Computed values

DD-r²SCAN predicts that a vacant Ga site next to a F-on-O substitution (Va_Ga–F_O) in beta-Ga2O3 (Ga site with 4 O neighbours at a mean 1.84 Å and O site with 3 Ga neighbours at a mean 1.91 Å, magnetic moment 1 μ_B at q = -1 and 0 μ_B at q = -2, metastable configuration at q = -1) (remark: such barriers missed their lab check, and real ones can be far lower) has a classical e⁻ capture barrier (CCD curve crossing, q_initial = -1) of 0.52 eV and a Marcus-theory energy barrier to electron capture, initial charge -1 of 0.57 eV.

r2SCAN meta-GGA gives interstitial O in HfO2 (Pca21) (net spin 1 μB at charge +1 and 0 μB at charge 0) (remark: one charge is never the lowest (negative U); from an extrapolated curve; such barriers missed their lab check, and real ones can be far lower) a classical h⁺ capture barrier (CCD curve crossing, q_initial = 0) of 0.14 eV and a Marcus barrier for hole capture in charge state 0 of 0.16 eV.

r2SCAN meta-GGA predicts that a C-on-O substitution (C_O) in corundum (Al2O3) (total magnetic moment 1 μB for q = +5 and 0 μB for q = +4, metastable configuration at q = +4) (remark: it has rearranged away from the named sites; one charge is never the lowest (negative U); the same atoms are lower as another defect; an unsure charge correction; one charge would lose its carrier to a band; such barriers missed their lab check, and real ones can be far lower) has a classical h⁺ capture barrier (CCD curve crossing, q_initial = +4) of 0.62 eV.

DD-r²SCAN predicts that Au on Hf's site in HfZrO4 (Pc) (net spin 1 μB at charge -2 and 0 μB at charge -3) (remark: it has rearranged away from the named sites; one vibration describes it poorly; such barriers missed their lab check, and real ones can be far lower) has a classical e⁻ capture barrier (CCD curve crossing, q_initial = -2) of 0.80 eV and a Marcus-theory energy barrier to electron capture, initial charge -2 of 0.15 eV.